Calculated properties

oxygen interstitial defect in amorphous In-Ga-Zn oxide of metal composition In:Ga:Zn = 1:2:1, at a site where it rests at charge 0 as a peroxide ion, with O bonded to Ga at 1.91 Å, Zn at 1.94 Å, and O bonded to Ga at 1.87 Å by DD-PBE0 (remark: a learned potential made the glass; not checked against measurements, and a related check on crystals missed; a single hole may be bound too weakly; one site in one model) => (0/-) acceptor level below the conduction band 1.31 eV, (-/2-) double acceptor level below the conduction band 1.81 eV, (0/-) acceptor level above the valence band 2.53 eV, (-/2-) double acceptor level above the valence band 2.03 eV
CH3CH2C adsorbed on Si-terminated ZrSi2(021) (axes c < a < b) by RPBE//rev-vdW-DF2 (remark: the same calculation in rev-vdW-DF2 missed its lab check) => formation energy referenced to gas-phase CH₄ and H₂ 2.89 eV